Computed values

Within r²SCAN ΔSCF, an O atom (neighbours Ga at 1.87 Å (which has 4 O), Ga at 1.88 Å (4 O), Ga at 2.03 Å (3 O); 2.61 Å from the defect) at an O vacancy holding one H (charge -1; as H on metal; the missing O was bonded to 2 Ga and 1 Zn; nearest metals Ga at 1.7 Å, Ga at 2.0 Å, Zn at 2.2 Å, Ga at 3.6 Å and Ga at 3.6 Å) in gallium zinc oxide (amorphous, 1 Ga per 1 Zn) (remark: not checked against measurements; a learned potential made the glass; metals trap two of the electrons; without the cell's charged background, about 0.2 eV higher per unit of positive charge) is found to have a core-electron binding energy shift ΔCEBE of O 1s from the O mean in the defect-free film of -0.13 eV.

A hydroxyl's O at an O vacancy holding two H (charge +2) in amorphous multicomponent oxide with In, Ga and Zn cations in a mole ratio of 2:3:1 was studied in LAK ΔSCF on r²SCAN geometries (remark: a learned potential made the glass; without the cell's charged background, about 0.2 eV higher per unit of positive charge; some sites include a lasting rearrangement of the glass), where its ΔEB(O 1s) relative to the O average in the defect-free film (mean of 8 sites) equals 1.67 eV, its ΔBE(O 1s) relative to the O mean in the defect-free film (min of 8 sites) equals 1.45 eV and its XPS binding-energy shift of O 1s from the oxygen average in the defect-free film (highest value among 8 sites) equals 2.48 eV.

Within HSE06 ΔSCF on r²SCAN geometries, an O atom (neighbours In at 2.06 Å (which has 6 O), Zn at 2.12 Å (5 O), Zn at 2.17 Å (5 O), In at 2.19 Å (4 O); H at 2.17 Å; 2.17 Å from the defect) at an O vacancy with one H 2.3 Å away (charge -1; as H on metal; the missing O was bonded to 3 In and 1 Ga; the metals nearest to the vacant site are Ga at 1.8 Å, In at 2.1 Å, In at 2.3 Å, In at 2.7 Å and Zn at 3.0 Å) in amorphous In-Ga-Zn oxide (In:Ga:Zn = 3:1:2) (remark: not checked against measurements; a learned potential made the glass; the structure isn't a minimum in HSE06; it may ionize in a larger cell; metals trap two of the electrons, and in HSE06 such forms are almost never as stable as charge +1; without the cell's charged background, about 0.2 eV higher per unit of positive charge) is found to have a core-electron binding energy shift ΔCEBE of O 1s from the O mean in the defect-free film of -1.01 eV.

Within PBEsol ΔSCF on HSE06 geometries, an O atom (bonded to 1 H at 0.97 Å, 1 Ga at 1.98 Å, 1 Zn at 2.22 Å and 1 In at 2.24 Å; bonded to the added H; 3.1 Å into the amorphous InGaZnO4 from the interface) at Mg on Ga's site with added H (charge 0; 3.3 Å into the amorphous InGaZnO4 from the interface) in a stack of a-SiO2/a-InGaZnO4 stack (model 2) (remark: atoms' shifts narrowly missed their lab check; one small model of the interface) is found to have a ΔEB(O 1s) relative to the same atom in the defect-free system of 1.90 eV, an O 1s chemical shift due to initial-state effects, relative to the same atom in the defect-free system of 1.35 eV and a final-state component of the O 1s CLS vs. the same atom in the defect-free cell of 0.55 eV.

Within r²SCAN ΔSCF, an O atom (neighbours Ga at 1.86 Å (which has 4 O), Ga at 1.90 Å (5 O), In at 2.07 Å (5 O); 3.8 Å from the defect) at an O vacancy (charge 0; the missing O was bonded to 1 In and 2 Ga; nearest metals Ga at 1.7 Å, In at 1.8 Å, Ga at 2.4 Å, Ga at 3.4 Å and Ga at 3.4 Å) in amorphous In-Ga oxide (In:Ga = 1:2) (remark: not checked against measurements; a learned potential made the glass; it may ionize in a larger cell) is found to have a core-electron binding energy shift ΔCEBE of O 1s from the O mean in the defect-free film of 0.28 eV.

An O atom (neighbours In at 2.08 Å (which has 6 O), In at 2.11 Å (6 O), In at 2.13 Å (5 O); 2.84 Å from the defect) at an O vacancy holding one H (charge -1; as H on metal; the missing O was bonded to 2 In and 1 Ga; nearest metals In at 1.9 Å, In at 2.0 Å, Ga at 2.8 Å, In at 3.4 Å and In at 3.4 Å) in indium gallium oxide (amorphous, 2 In per 1 Ga) was studied in r²SCAN ΔSCF (remark: not checked against measurements; a learned potential made the glass; it may ionize in a larger cell; metals trap two of the electrons, and in HSE06 such forms are almost never as stable as charge +1; includes a lasting rearrangement of the glass; without the cell's charged background, about 0.2 eV higher per unit of positive charge), where its core-electron binding energy shift ΔCEBE of O 1s from the O mean in the defect-free film equals -0.67 eV.

Within PBEsol ΔSCF on HSE06 geometries, an O atom (bonded to 3 Al at 1.88 to 1.95 Å and 1 Zn at 2.22 Å; 5.1 Å from the defect's centre; 0.6 Å into the amorphous Al2O3 from the interface) at an O vacancy (charge 0; 1.0 Å into the amorphous InGaZn4O7 from the interface) in a stack of all-amorphous Al2O3-on-InGaZn4O7 stack (remark: atoms' shifts narrowly missed their lab check; one small model of the interface; includes a wider rearrangement of the stack; atoms move off their sites) is found to have a ΔEB(O 1s) relative to the same atom in the defect-free system of 1.22 eV, an O 1s chemical shift due to initial-state effects, relative to the same atom in the defect-free system of 1.42 eV and a final-state component of the O 1s CLS vs. the same atom in the defect-free cell of -0.20 eV.

Within r²SCAN ΔSCF on HSE06 geometries, an O atom (bonded to 1 H at 1.00 Å, 2 Zn at 2.04 to 2.05 Å and 1 In at 2.14 Å; bonded to the added H; 2.2 Å into the amorphous InGaZn4O7 from the interface) at an O vacancy with added 2 H (charge +4; 2.0 Å into the amorphous InGaZn4O7 from the interface) in a stack of all-amorphous HfO2-on-InGaZn4O7 stack (remark: atoms' shifts narrowly missed their lab check; one small model of the interface; includes a wider rearrangement of the stack; the passivant doesn't stay bonded at the defect) is found to have an O 1s core-level shift with respect to the mean binding energy in the interior of a-InGaZn4O7 without the defect of 2.00 eV.

A hydroxyl's O at interstitial H (charge +1) in amorphous multicomponent oxide with In, Ga and Zn cations in a mole ratio of 1:2:1 was studied in r²SCAN ΔSCF (remark: a learned potential made the glass; without the cell's charged background, about 0.2 eV higher per unit of positive charge; some sites include a lasting rearrangement of the glass), where its ΔEB(O 1s) relative to the O average in the defect-free film (mean of 32 sites) equals 1.49 eV, its ΔBE(O 1s) relative to the O mean in the defect-free film (min of 32 sites) equals 0.75 eV, its XPS binding-energy shift of O 1s from the oxygen average in the defect-free film (highest value among 32 sites) equals 2.34 eV, its mean shift in O 1s core-electron binding energy (ΔCEBE) across the 8 sites whose first coordination shell is 2 Ga, measured from the O average in the defect-free film equals 1.79 eV, its mean O 1s binding-energy shift of the 5 sites coordinated by 1 Ga and 1 Zn, referenced to the mean for O in the defect-free film equals 1.44 eV and its mean O 1s binding-energy shift of the 3 sites coordinated by 2 In and 1 Zn, referenced to the mean for O in the defect-free film equals 1.33 eV.

Within PBEsol ΔSCF on r²SCAN geometries, a defect pair of a substitutional C impurity at the O site and a substitutional Nb impurity at the Zr site in monoclinic ZrO2 (charge +3, on the O site with 3 Zr at 2.05 to 2.16 Å, atom: O with 1 C at 1.49 Å, 1 Nb at 2.13 Å and 2 Zr at 2.36 to 2.51 Å, 1.5 Å from the defect) (remark: such values missed their lab check) is found to have an O 1s XPS chemical shift vs. the equivalent site in the defect-free crystal of 2.16 eV and a ΔEB(O 1s) relative to the perfect-crystal O site average of 1.94 eV.

Within HSE06 ΔSCF on r²SCAN+rVV10 geometries, an O atom (bonded to Mo) of intact adsorbed MoOCl4 on bare anatase-phase TiO2 (101) substrate (at a coverage of 0.86/nm²) (remark: not checked against measurements; partly dissociated, with a bond stretched by over 18%; at best metastable, as a reacted form is lower) is found to have a ΔBE(O 1s) vs. O bonded to Mo in MoOCl4(g) of -1.83 eV.

Within LAK ΔSCF on r²SCAN geometries, an O atom (neighbours Zn at 1.95 Å (which has 4 O), Zn at 1.97 Å (4 O), Zn at 1.97 Å (4 O), Zn at 2.13 Å (4 O); 2.77 Å from the defect) at interstitial H (charge -1; as H on metal; nearest metals Zn at 1.7 Å, Zn at 1.8 Å, Zn at 2.9 Å, Zn at 2.9 Å and In at 3.1 Å) in amorphous multicomponent oxide with In, Ga and Zn cations in a mole ratio of 5:1:6 (remark: not checked against measurements; a learned potential made the glass; usually not the lowest form at this charge; without the cell's charged background, about 0.2 eV higher per unit of positive charge) is found to have a core-electron binding energy shift ΔCEBE of O 1s from the O mean in the defect-free film of 0.00 eV.

Within LAK ΔSCF on r²SCAN geometries, an O atom (of a hydroxyl; neighbours Zn at 2.04 Å (which has 4 O), Zn at 2.07 Å (4 O), In at 2.36 Å (5 O); H at 0.966 Å; 0.97 Å from the defect) at an O vacancy holding two H (charge +2; as one H on metal and a hydroxyl; the missing O was bonded to 1 In, 1 Ga and 2 Zn; nearest metals Zn at 2.0 Å, Zn at 2.0 Å, In at 2.2 Å, Ga at 2.4 Å and Zn at 3.4 Å) in amorphous multicomponent oxide with In, Ga and Zn cations in a mole ratio of 1:1:2 (remark: a learned potential made the glass; without the cell's charged background, about 0.2 eV higher per unit of positive charge) is found to have a core-electron binding energy shift ΔCEBE of O 1s from the O mean in the defect-free film of 2.04 eV.

Within r²SCAN ΔSCF, an O atom (neighbours Ga at 1.83 Å (which has 4 O), Zn at 1.85 Å (3 O), Zn at 2.01 Å (4 O); 2.59 Å from the defect) at an O vacancy (charge 0; the missing O was bonded to 2 Ga and 1 Zn; nearest metals Ga at 1.5 Å, Ga at 1.6 Å, Zn at 2.4 Å, Ga at 3.3 Å and Zn at 3.5 Å) in amorphous multicomponent oxide with In, Ga and Zn cations in a mole ratio of 1:3:6 (remark: not checked against measurements; a learned potential made the glass) is found to have a core-electron binding energy shift ΔCEBE of O 1s from the O mean in the defect-free film of 0.02 eV.

A defect pair of a substitutional Mg impurity at the Cu site and an O vacancy in cuprite (Cu2O) (charge -1, atom: O with 1 Mg at 1.90 Å and 3 Cu at 1.90 to 2.23 Å, part of the defect) was studied in PBEsol ΔSCF on r²SCAN geometries (remark: such values missed their lab check; less sure, as charge may have moved towards the hole), where its EB(O 1s) − EB(O 1s, perfect crystal) equals -2.89 eV.

Within PBEsol ΔSCF on r²SCAN geometries, an O atom (bonded to 1 Ti at 1.92 Å and 2 Zr at 2.00 to 2.06 Å; 2.5 Å from the defect's centre; 1.9 Å into the orthorhombic Hf0.5Zr0.5O2 from the electrode's outer plane that the polarization points away from) at interstitial N (1.4 Å outside the electrode's outer plane that the polarization points away from) in a stack of orthorhombic Hf0.5Zr0.5O2 capacitor with TiN(111) electrodes and an excess of 5.6 oxygen atoms per nm² (remark: atoms' shifts narrowly missed their lab check; one small model of the interface; the oxide has a head-to-head domain wall; includes a wider rearrangement of the stack; atoms move off their sites; the shift's zero is unsure by a few tenths of an eV) is found to have a ΔEB(O 1s) relative to the mean defect-free o-Hf0.5Zr0.5O2 line at 3–5.5 Å from the metal of -1.59 eV, an initial-state part of the O 1s shift (relative to the mean line 3 to 5.5 Å from the metal in the orthorhombic Hf0.5Zr0.5O2 without the defect) of -1.25 eV and a final-state (screening) part of the O 1s shift (relative to the mean line 3 to 5.5 Å from the metal in the orthorhombic Hf0.5Zr0.5O2 without the defect) of -0.34 eV.

An O atom (neighbours Ga at 1.78 Å (which has 4 O), Zn at 1.98 Å (4 O), In at 2.08 Å (6 O); 3.25 Å from the defect) at an O vacancy with one H 3.4 Å away (charge -1; as H on metal; the missing O was bonded to 2 Ga and 2 Zn; the metals nearest to the vacant site are Zn at 1.3 Å, Zn at 1.6 Å, Ga at 2.3 Å, In at 2.8 Å and Ga at 3.2 Å) in a-InGaZnO4 (cooling rate 3 K/ps) was studied in HSE06 ΔSCF on r²SCAN geometries (remark: not checked against measurements; a learned potential made the glass; it may ionize in a larger cell; metals trap two of the electrons, and in HSE06 such forms are almost never as stable as charge +1; without the cell's charged background, about 0.2 eV higher per unit of positive charge), where its core-electron binding energy shift ΔCEBE of O 1s from the O mean in the defect-free film equals -0.56 eV.

Si on Y's site next to interstitial H in cubic Y2O3 (space group Ia-3) (charge 0, on the Y site with 6 O at 2.28 Å, atom: O with 3 Y at 2.12 to 2.20 Å, 2.5 Å from the defect) was studied in HSE06 ΔSCF on r²SCAN geometries (remark: such values missed their lab check), where its EB(O 1s) − EB(O 1s, perfect crystal) equals -0.69 eV.

Within HSE06 ΔSCF on r²SCAN geometries, the O atom (of those within 4 Å) whose 1s level changes most at an O vacancy holding one H (charge +1) in amorphous In-Ga-Zn oxide (In:Ga:Zn = 1:3:2) (remark: not checked against measurements; a learned potential made the glass; without the cell's charged background, about 0.2 eV higher per unit of positive charge; some sites include a lasting rearrangement of the glass) is found to have a ΔEB(O 1s) relative to the O average in the defect-free film (mean of 24 sites) of 0.34 eV, a ΔBE(O 1s) relative to the O mean in the defect-free film (min of 24 sites) of -0.90 eV, a XPS binding-energy shift of O 1s from the oxygen average in the defect-free film (highest value among 24 sites) of 1.19 eV, a mean O 1s binding-energy shift of the 6 sites coordinated by 2 Ga and 1 Zn, referenced to the mean for O in the defect-free film of 0.13 eV and a mean O 1s binding-energy shift of the 3 sites coordinated by 1 In and 2 Ga, referenced to the mean for O in the defect-free film of 0.49 eV.

Within HSE06 ΔSCF, an O atom (bonded to 1 H at 0.97 Å and 3 Ga at 2.04 to 2.17 Å; bonded to the added H; 0.7 Å into the β-Ga2O3 from the interface) at interstitial H (charge +1; 0.1 Å into the amorphous Al2O3 from the interface) in a stack of Al2O3 (amorphous) on Ga2O3(-201) (β phase) (remark: atoms' shifts narrowly missed their lab check; one small model of the interface; the glass has partly ordered) is found to have an O 1s XPS binding-energy shift relative to the mean peak position in defect-free β-Ga2O3 of 2.39 eV.

Within r²SCAN ΔSCF on HSE06 geometries, an O atom (bonded to 1 Si at 1.62 Å, 1 Hf at 2.14 Å and 1 Zr at 2.22 Å; 2.6 Å from the defect's centre; at the interface) at an O vacancy with added N (charge -1; 0.3 Å into the orthorhombic Hf0.5Zr0.5O2 from the interface) in a stack of Hf0.5Zr0.5O2 (orthorhombic, (100) orientation) on SiO2 (amorphous) (remark: atoms' shifts narrowly missed their lab check; one small model of the interface; the alloy is an ordered stand-in) is found to have a ΔEB(O 1s) relative to the same atom in the defect-free system of -0.33 eV.

An O atom (in C11H10Co2O5; bonded to C, and to Co of the surface; one of 3 alike) of the adsorbed product of the step CCTBA → CO* + C11H10Co2O5* (CCTBA dissociates at its Co-C bond) on bare Co(0001) surface (at a coverage of 1.19/nm²) was studied in r²SCAN ΔSCF on r²SCAN+rVV10 geometries (remark: not checked against measurements; the product may have lower forms), where its ΔEB(O 1s) + Φ(adsorbate-free surface), relative to gaseous Co2(CO)6(HC≡CtBu), O bonded to C equals -3.42 eV, its initial-state part of the O 1s shift (relative to O bonded to C in gaseous CCTBA, after adding the adsorbate-free surface's work function) equals -0.47 eV and its final-state (screening) part of the O 1s shift (relative to O bonded to C in gaseous CCTBA, after adding the adsorbate-free surface's work function) equals -2.95 eV.

Within r²SCAN ΔSCF on r²SCAN+rVV10 geometries, an O atom (in C4FeO4; bonded to C; O-C 1.14 Å; one of 2 alike) of the adsorbed product of the step Fe(CO)5 → Fe(CO)4* + CO on α-cristobalite SiO2(101) surface with 4.9 single silanol groups per nm² (at a coverage of 0.61/nm²) (remark: not checked against measurements; the product may have lower forms; less sure, as electrons probably drifted into a level that the hole pulls down) is found to have an O 1s binding energy shift with respect to the mean O bonded to C in the free Fe(CO)5 molecule (5 atoms) of -0.88 eV and a final-state effect on the O 1s BE shift, referenced to O bonded to C in the gas-phase Fe(CO)5 molecule (average of 5 such atoms) of -0.69 eV.

A defect pair of an O vacancy and an interstitial H atom in cubic Sc2O3 (charge +1, atom: O with 4 Sc at 2.02 to 2.18 Å, 4.2 Å from the defect) was studied in PBEsol ΔSCF on r²SCAN geometries (remark: such values missed their lab check; the H fills the vacancy), where its EB(O 1s) − EB(O 1s, perfect crystal) equals 0.38 eV.